Calculations on gaseous Ru(cod)(CO)3 (name: tricarbonyl(1,5-cyclooctadiene)ruthenium) with binary-encounter-Bethe (BEB) theory on Hartree-Fock orbitals with an ωB97M-V threshold (remark: not checked against measurements; Hartree-Fock's electronic state may differ from DFT's) yield a 50 eV total electron ionisation (EI) cross-section of 28.3 Å², a 70 eV total electron ionisation (EI) cross-section of 30.8 Å², a 100 eV total electron ionisation (EI) cross-section of 30.6 Å², a 200 eV total electron ionisation (EI) cross-section of 25.2 Å², a 500 eV total electron ionisation (EI) cross-section of 15.2 Å² and a 1000 eV total electron ionisation (EI) cross-section of 9.30 Å².
Calculations on a Ga atom (neighbours O at 1.81, 1.82 and 1.84 Å; H at 1.65 Å; nearest metal In at 3.10 Å; 1.65 Å from the defect) at an O vacancy holding one H (charge +1; as H on metal; the missing O was bonded to 1 In, 1 Ga and 1 Zn; nearest metals Ga at 1.8 Å, In at 2.0 Å, Zn at 2.8 Å, In at 3.4 Å and Zn at 3.7 Å) in non-crystalline In–Ga–Zn oxide with [In]:[Ga]:[Zn] = 5:1:6 with DFT-r2SCAN (remark: such values missed their lab check; a learned potential made the glass) yield a gallium-71 quadrupolar coupling C_Q of 13.9 MHz and an EFG tensor asymmetry of 0.78.
With RPBE//r2SCAN+rVV10, we obtain for the reaction Mn(hfac)* + Cl* → Mn vacancy + MnCl(hfac)(g) at a top Mn atom (originally bonded to 5 Cl) on (10-14) surface of MnCl$_2$ (1.58 nm² surface cell) (remark: not checked against measurements) a desorption energy (E$_{des}$) of the etch product of 0.18 eV.
Calculations on 3C-SiC (F-43m) at a substitutional Ge doping level of 4.5×10²⁰/cm³ (0.926% of Si sites) (neutral dopants in a periodic supercell, undoped r2SCAN lattice parameters, without SOC) with LAK on r2SCAN geometries (remark: not checked against measurements) yield a calculated undoped host band gap of 2.135 eV and a calculated doped-supercell band gap (filled to empty bands, sampled k-points) of 2.136 eV.
With r2SCAN + SOC, we obtain for Cu$_2$As [P4/nmm, No. 129] (remark: not checked against measurements) a resistivity–mean free path product for transport along a, constant-λ approximation of 9.48 ×10⁻¹⁶ Ω m², a (ρ₀λ)_c, constant mean free path of 13.1 ×10⁻¹⁶ Ω m² and a direction-averaged ρ₀λ product (constant mean free path approximation) of 10.4 ×10⁻¹⁶ Ω m².
Calculations on interstitial H in amorphous In-Ga oxide (In:Ga = 1:1) (180-atom sample no. 3, Fermi level at the conduction band minimum, against ½H2) with HISS (remark: a learned potential made the glass; not checked against measurements) yield a lowest defect formation energy over all sites, charge state +1 of -0.72 eV and a most-stable-site formation energy (charge -1, only hydridic H counted at -1) of 0.63 eV.
Calculations on the gas-phase dissociative ionization e⁻ + pyrrole → C4H4N⁺ (SMILES C1=C[N]C=C1) + H + 2 e⁻ with B2GP-PLYP-D3(BJ)//ωB97X-D3(BJ) (remark: this method's mean absolute error is over its lab check's limit; a ground state's spin is unsure) yield a thermochemical threshold at 0 K of 13.08 eV.
Calculations on the reaction O-SiPh(OMe)2* + H2O + H2O → O-SiPh(OH)(OMe)* + MeOH + H2O (co-reactant's ligand exchange; following O-H* + SiPh(OMe)3 → O-SiPh(OMe)2* + MeOH; the grafted Si is bonded to one O of the surface) on α-cristobalite SiO$_2$(101) with 4.9 Q3 silanols (single Si-OH) per nm² (1.63 nm² surface cell) with transition-state theory on ωB97M-V//r2SCAN+rVV10 (remark: r2SCAN+rVV10 missed its lab check on barriers; a higher saddle may lie on the way; the products lie above the transition state) yield a log10 of the rate coefficient in s⁻¹ for crossing the barrier out of the adsorbed state at 100 °C of -5.1, a log10 of the rate coefficient in s⁻¹ for crossing the barrier out of the adsorbed state at 200 °C of -1.7, a log10 of the rate coefficient in s⁻¹ for crossing the barrier out of the adsorbed state at 300 °C of 0.6 and a log10 of the rate coefficient in s⁻¹ for crossing the barrier out of the adsorbed state at 400 °C of 2.2.
With DFT-r2SCAN, we obtain for an interstitial O2 molecule in amorphous InGaZnO4 (cooled at 270 K/ps) (charge -2, as a peroxide ion, with O bonded to Ga at 1.87 Å, In at 2.25 Å, and O bonded to In at 2.12 Å) (remark: a learned potential made the glass; in a larger cell the conduction band may take its electrons) an O–O bond length of 1.474 Å, a harmonic frequency of the defect's highest localized mode with the host clamped of 902 cm-1 and a mean q$_{Bader}$ of that O of -0.72 e.
Calculations on gaseous MoCl4(NEtMe) (name: tetrachloro(ethylmethylamido)molybdenum) with ωB97M-V//ωB97X-D3(BJ) yield a Mo(4d) character of the hole left by vertical ionisation of 63 %, a Cl(3p) character of the hole left by vertical ionisation of 34 % and a r$_{rms}$ of the orbital vacated on vertical ionisation of 1.7 Å.
Calculations on the reaction HfCp2Cl2 → C10H9Cl2Hf* + H* (by C-H scission; HfCp2Cl2 = dichlorobis(cyclopentadienyl)hafnium) at a full inhibitor layer of acetylacetone (enol) (bound by Hacac → C5H7O2* + ½ H2; 2.5 per nm²) on bare Ru(0001) (1.57 nm² cell, gas at 10 Pa) with transition-state theory on rev-vdW-DF2//r2SCAN+rVV10 (remark: not checked against measurements; an unconfirmed saddle; the inhibitors move aside, over an unknown barrier; with estimated vibrations) yield a log10 k$_{fwd}$ (k$_{fwd}$ in s⁻¹, adsorbed reactant) at 250 °C of -2.9.
With DFT-r2SCAN, we obtain for a Zn atom (bonded to 4 O; 3.06 Å from the defect) at interstitial H (charge -1; as H on metal; nearest metals In at 1.8 Å, Ga at 2.2 Å, Ga at 2.7 Å, Zn at 3.1 Å and In at 3.1 Å) in non-crystalline In–Ga–Zn oxide with [In]:[Ga]:[Zn] = 1:2:1 (remark: such values missed their lab check; a learned potential made the glass; usually not the lowest form at this charge) a ⁶⁷Zn quadrupolar coupling constant C_Q of 24.1 MHz and an EFG tensor asymmetry of 0.20.